Simulation summary

LAK gives substitutional Si at the Ti site in an amorphous HfO2 stack between TiN(001) electrodes (interface 1, electrode-side interfacial plane, coordination 5 N + 1 O, 8.6×10^13 cm^-2) (remark: one site in one model) a net atomic charge of Si from Bader analysis of 3.14 e.
r²SCAN predicts that the silicon interstitial in c-boron nitride (remark: the guest may have taken a host atom's site; may be far off, from a poor partition) has a Bader charge on Si for defect charge state q = +1 of 3.15 e and a Bader charge on Si for defect charge state q = -1 of 3.15 e.
r²SCAN+rVV10 gives the silicon interstitial in rhombohedral Bi3SbTe6 in R-3m, No. 166 (chemically ordered alloy) a Bader charge on Si for defect charge state q = +4 of 0.89 e and a Bader charge on Si for defect charge state q = +2 of 0.49 e.
r²SCAN+rVV10 gives a neutral Si atom on Sb's site in clean AlSb (110) (in-plane supercell area 1.61 nm²) a Bader partial charge on silicon in the outermost atomic layer of -1.78 e, a Bader partial charge on silicon in the 2nd atomic layer of -2.21 e, a q_Bader(Si), third atomic layer of -2.23 e, a net Bader charge on the Si atom, fourth atomic layer of -2.24 e and a Bader partial charge on silicon in the 6th atomic layer of -2.25 e.